amorphous SiO2 with 4.1 OH/nm², reaction [CO2]H* + RuO4 → [CO2]ORuO2(OH)* at a full inhibitor layer of HCOOH (bound by HCOOH + OH* → CHO2* + H2O; 4.1 per nm²), lateral cell area: 1.45 nm² by r2SCAN+rVV10 (remark: not checked against measurements; an unconfirmed saddle; one patch of a glass that a learned potential made; the slab has a lower form) -> apparent activation energy relative to the separated reactants 0.09 eV, activation energy from the adsorbed state 0.82 eV